DFT results

Crystal & Space group & System & Functional & Density of states within about 0.2 eV of the Fermi energy [states/eV per atom] \\
\hline
AgAuYCa(1 1 0) slab & F-43m, #216 & 10.1 Å film & r²SCAN & 0.741 \\
Al4Ni2PtRu & P4mm, #99 & - & optB86b-vdW & 0.414 \\